First-principles data

Within PBEsol on HSE06 geometries, the Nb-Sc pair (Nb(Hf)–Sc(Hf)) in monoclinic hafnia (charge -1, spin 1/2, about C1 symmetry, nucleus: Sc with 7 O at 2.06 to 2.31 Å, part of the defect, 3.85 Å from the atom with the most spin) (remark: not checked against measurements) is found to have a scandium-45 quadrupole coupling constant (QCC) of -8.41 MHz. La on Zr's site next to Sc on Zr's site in monoclinic ZrO2 (P21/c) (charge -1, spin 1/2, about C1 symmetry, nucleus: Sc with 7 O at 2.03 to 2.66 Å, part of the defect, 2.04 Å from the atom with the most spin) was studied in DD-PBE0 on HSE06 geometries (remark: not checked against measurements; this charge is never the stable one), where its scandium-45 quadrupole coupling constant (QCC) equals 12.8 MHz. Within HSE06 hybrid DFT, Ca on Al's site next to Sc on Al's site in wurtzite AlN (P63mc) (charge +1, spin 1, about Cs symmetry, nucleus: Sc with 4 N at 2.02 to 2.08 Å, part of the defect, 4.7 Å from the atom with the most spin) (remark: not checked against measurements) is found to have a scandium-45 quadrupole coupling constant (QCC) of -12.8 MHz and an EFG asymmetry parameter η of 0.55. Within PBEsol on HSE06 geometries, Sc on Ga's site next to a vacancy of Ga in wurtzite GaN (P63mc) (charge 0, spin 3/2, about Cs symmetry, nucleus: Sc with 4 N at 1.99 to 2.11 Å, part of the defect, 4.63 Å from the atom with the most spin) (remark: not checked against measurements; the sign means little, as η is near 1) is found to have a scandium-45 quadrupole coupling constant (QCC) of 12.2 MHz.